Formula	Symmetry	Functional	Result
Tl<sub>4</sub>YNp<sub>3</sub>Se<sub>8</sub>	R-3m	r²SCAN+rVV10	Np-site μ<sub>spin</sub> magnitude (incl. SOC) 3.58 μ_B; total spin moment (SOC included) 11.63 μB per formula unit
MnSb<sub>2</sub>O<sub>6</sub>	P-31m	r²SCAN+U	average electron effective mass 0.33 mₑ
DyAuIn	P-62m	r2SCAN	ρλ along the worst axis 76.3 ×10⁻¹⁶ Ω m²
V<sub>4</sub>Ir<sub>5</sub>Al	P4/mmm	r2SCAN	per-atom electron population of the occupied V(3d) states 3.8; E<sub>F</sub>-referenced center of mass of the occupied V 3d partial DOS -2.30 eV; per-atom electron population of the occupied Ir(5d) states 8.0; E<sub>F</sub>-referenced center of mass of the occupied Ir 5d partial DOS -3.58 eV; per-atom electron population of the occupied Al(3p) states 2.3; E<sub>F</sub>-referenced center of mass of the occupied Al 3p partial DOS -5.04 eV
Y<sub>3</sub>ZnC	Pm-3m	r2SCAN	shortest Y–C bond length 2.44 Å; shortest Y–Zn bond length 3.45 Å
Co<sub>19</sub>Ge<sub>12</sub>	P1	r2SCAN	average net Bader charge per Co atom -0.03 e; average net Bader charge per Ge atom 0.05 e
Mo<sub>2</sub>CoRh	Pmmm	r2SCAN	average volume per atom 13.8 Å3/atom
AgBiW<sub>2</sub>O<sub>8</sub>	I-4	r2SCAN	E above hull 11 meV/atom; cohesive energy E<sub>c</sub> 5.52 eV atom⁻¹; mass density 8.34 g/cc; formation enthalpy with spin-orbit coupling -1.816 eV atom⁻¹
FeAu<sub>5</sub>	P-62m	r2SCAN	iron site moment 3.39 μ_B
CsRb(IO3)2	Pm	r²SCAN+SOC	band gap E<sub>g</sub> including spin-orbit coupling (r2SCAN) 3.17 eV
CsRb<sub>3</sub>K<sub>2</sub>As<sub>2</sub>	P3m1	r²SCAN+rVV10	average volume per atom 40.5 Å3/atom
C<sub>10</sub>H<sub>15</sub>Br<sub>2</sub>N<sub>3</sub>Zn	P-1	r²SCAN+rVV10	elastic constant C<sub>24</sub> -1.6 GPa; elastic constant C<sub>25</sub> -0.3 GPa; elastic constant C<sub>26</sub> 0.0 GPa; elastic constant C<sub>34</sub> 1.0 GPa; elastic constant C<sub>35</sub> 1.0 GPa; elastic constant C<sub>36</sub> 1.8 GPa
Ca<sub>2</sub>YHfAs<sub>4</sub>	P2/m	r2SCAN	450 nm reflectance 30 %; 550 nm reflectance 37 %; 633 nm reflectance 36 %; 650 nm reflectance 37 %
KAlP<sub>2</sub>S<sub>7</sub>	C2	r2SCAN	average net Bader charge per K atom 0.88 e; average net Bader charge per Al atom 2.36 e; average net Bader charge per P atom 1.60 e; average net Bader charge per S atom -0.92 e
Sr<sub>2</sub>Ir<sub>7</sub>In<sub>12</sub>	P-6	r2SCAN	DOS at E<sub>F</sub> with SOC 0.53 per eV per atom
Mn<sub>2</sub>ZrSe<sub>4</sub>	P4<sub>1</sub>22	r2SCAN	valence band effective density of states N<sub>v</sub> at 300 K 1.2e+19 per cm³; energy offset ΔE to the next same-spin valence band 0.00 eV; magnitude of the VBM offset between spin channels 0.24 eV